{"compound": "CsNa2OCl", "space_group": "P4/mbm", "method": "MACE-MPA-0 (machine-learned potential)", "E_f [eV atom⁻¹]": -1.43}
{"compound": "YAl₅B₂N₈", "space_group": "P3m1, no. 156", "method": "PBEsol", "E_f [eV atom⁻¹]": -1.10}
{"compound": "Cd₂Al₂Se₃Te₂", "space_group": "P-3m1, no. 164", "method": "PET-OMAD-S+D3(BJ) (machine-learned potential)", "E_f [eV atom⁻¹]": -0.45}
{"compound": "Pt₇Pd", "space_group": "Fm-3m, no. 225", "method": "HSE06", "remark": "doubtful: it includes the strain energy of another functional's geometry", "E_f [eV atom⁻¹]": -0.05}
{"compound": "Zn2OS", "space_group": "Pmmn", "method": "r²SCAN", "E_f [eV atom⁻¹]": -1.08}
{"compound": "TaSi3CGe3", "space_group": "P3m1", "method": "rSCAN", "remark": "doubtful: it includes the strain energy of another functional's geometry", "E_f [eV atom⁻¹]": 0.19}
{"compound": "CrFe₃Se₄", "space_group": "P-43m, no. 215", "method": "optB88-vdW", "remark": "doubtful: it includes the strain energy of another functional's geometry", "E_f [eV atom⁻¹]": -0.20}
{"compound": "Ti3Ni4Ge2Si2", "space_group": "Immm", "method": "r²SCAN", "E_f [eV atom⁻¹]": -0.74}
{"compound": "ZrW₂PtS₈", "space_group": "P3m1, no. 156", "method": "LDA", "remark": "doubtful: it includes the strain energy of another functional's geometry", "E_f [eV atom⁻¹]": -0.82}
{"compound": "MoCoFe2", "space_group": "P4/mmm", "method": "PBEsol", "E_f [eV atom⁻¹]": -0.01}
{"compound": "Nb₃Ta₂Mo₂", "space_group": "R-3m, no. 166", "method": "PET-OMAD-S (machine-learned potential)", "E_f [eV atom⁻¹]": -0.10}
{"compound": "MnAuCoGe", "space_group": "F-43m", "method": "LDA", "E_f [eV atom⁻¹]": 0.25}